{"formula": "Hf2BiSb3", "sg": "#42", "xc": "PBEsol", "formation energy [eV per atom]": -0.40}